Calculated properties

At the r²SCAN level, monoclinic Al2TiO5 (Cc, monoclinic) shows a magnetization M of 0.00 μB per atom.
According to r²SCAN+rVV10, trigonal BaLa11 (P-3m1, trigonal) (remark: the magnetic order is undecided) has a magnetization M of 0.04 μB per atom.
At the r²SCAN+rVV10 level, orthorhombic Sc3In3Se4S2 (Cmcm, orthorhombic) shows a magnetization M of 0.00 μB per atom.
At the r²SCAN level, orthorhombic CaCu2O4 (Ibam, orthorhombic) shows a magnetization M of 0.00 μB per atom.
According to r²SCAN+rVV10, tetragonal Rb3Mg2BrCl6 (P4/mmm, tetragonal) has a magnetization M of 0.00 μB per atom.
According to r²SCAN+U, rhombohedral TiV4O12 (R-3, rhombohedral) has a magnetization M of 0.00 μB per atom.
At the PBE0 level, monoclinic KC3ON4H (C2/c, monoclinic) shows a magnetization M of 0.00 μB per atom.
At the r²SCAN level, rhombohedral Hf12N13 (R-3, rhombohedral) shows a magnetization M of 0.00 μB per atom.